* K3RuO3 (P42/mnm): r²SCAN site magnetic moment (max.) 1.55 μ_B, Js 0.00 T, E(lowest non-FM order) − E(FM) -63 meV per magnetic atom
* SnHgS (P2₁/m, monoclinic), (101̄) slab: r2SCAN+rVV10 ionisation energy 4.29 eV
* Zn₅La₄P (Immm, orthorhombic): r²SCAN net magnetization 0.00 μ_B/atom
* Mg₆La₃Sb₇O₂₈ (P1̄, triclinic): r²SCAN net magnetization 0.00 μ_B/atom
* FeLaCaO₄ (P4/nmm, tetragonal): r2SCAN+U computed electronic band gap 2.75 eV
* ZnAgBaO₃ (C2/m, monoclinic): r²SCAN ΔHf -1.48 eV atom⁻¹
* VCr₂O₅ (P1̄, triclinic): r²SCAN site magnetic moment (max.) 2.42 μ_B, Js 1.02 T, E(lowest non-FM order) − E(FM) 6 meV per magnetic atom
* Ru3Ge (P63/mmc): r²SCAN ΔHf 0.13 eV atom⁻¹
* Bi₂Ta₂O (P2₁, monoclinic): r2SCAN+rVV10 ΔHf -0.80 eV atom⁻¹
* ZnNi₇Mn₄ (P4mm, tetragonal): r²SCAN mean atomic volume 11.6 A^3/atom
* Rh₃FeCu₂O₇ (R3m, rhombohedral): r2SCAN+U ΔHf -1.03 eV atom⁻¹
* TiNiSi-type CoMnSi, double counting: fixed, bands: pbesol, kelvin: 600: PBEsol+DMFT at 600 K with a fixed double counting minimum of the magnetic-ion character at the VBM and at the CBM (DMFT, 0 if gapless or if the gap is set by a wide band) 0.00 %
* NaMgScWO6 (P21): r2SCAN, quasi-harmonic to first order r²SCAN orientation-averaged coefficient of linear thermal expansion at 300 K 10.4 10⁻⁶/K, average linear thermal expansion coefficient from 300 to 1000 K calculated with r2SCAN 12.0 10⁻⁶/K, thermodynamic Gruneisen parameter γth at T = 300 K from the r2SCAN meta-GGA 1.52, αV BT (300 K, r²SCAN) 4.37 MPa/K, r2SCAN lattice thermal expansion coefficient (1/a)(da/dT) at 300 K 10.9 10⁻⁶/K, axial thermal expansivity along b at T = 300 K from r²SCAN 6.8 10⁻⁶/K
* Bi3ZrIr4O14 (R-3m): PBEsol net magnetization 0.00 μ_B/atom
* TcMoP₂ (P6̄m2, hexagonal): the RPA on the bulk modulus (on r2SCAN's orbitals) RPA bulk modulus 227 GPa
* HfAl₂S₅ (I4₁/amd, tetragonal): r2SCAN+rVV10 ΔHf -1.44 eV atom⁻¹
* MgB₂C₂ (Cmce, orthorhombic), (001) slab: r2SCAN+rVV10 (remark: may be polar) surface energy 1.78 J/m2
* Ti8C2N3 (C2/m): the RPA on formation and cohesion (on r2SCAN's orbitals) (remark: from hcp Ti) energy of formation from the elements within the RPA -1.21 eV atom⁻¹
* Sc2SiTe5 (P2/m): r2SCAN+rVV10 mass density 5.17 g cm⁻³, energy above the convex hull of competing phases 52 meV/atom, cohesive energy of the solid 4.12 eV atom⁻¹
* tetragonal CuFe2O4 (I41/amd): r2SCAN+U mean atomic volume 10.6 A^3/atom
* Pa₂BiS₆ (P6̄2m, hexagonal), nonmagnetic calculation: r2SCAN+rVV10 mean atomic volume 20.5 A^3/atom
* HfPbO₄ (P2/c, monoclinic): r²SCAN mass density 9.57 g cm⁻³, cohesive energy of the solid 5.78 eV atom⁻¹
* Pt₃Ta (Pm3̄m, cubic): r²SCAN bulk modulus B0 283 GPa
* SrGa4Bi2Sb2 (P-3m1): r2SCAN+rVV10 shear modulus G 27 GPa, Young's modulus 69 GPa